DFT results

manganese(II,III) oxide (Mn3O4) (Cmcm), double counting: following, kelvin: 600 / PBEsol+DMFT at 600 K, paramagnetic / Eg (DMFT, paramagnetic): 0.9 eV / maximum single-axis long-lived local moment of the paramagnetic phase from DMFT: 4.8 μ_B / largest instantaneous local magnetic moment along one axis from DMFT: 4.84 μ_B
NaSr2LaTe4 (Cmmm) / r²SCAN / volume per atom: 36.8 A^3/atom